According to WC, Fe3CoSi4 in R3 (+2.4% biaxial strain in the (0001) plane) has a calculated VBM–CBM gap of 0.00 eV. At the TM level, tetragonal SrZrSb in I4/mmm, no. 139 shows a DOS near E_F (about ±0.2 eV) of 0.974 states/eV per atom.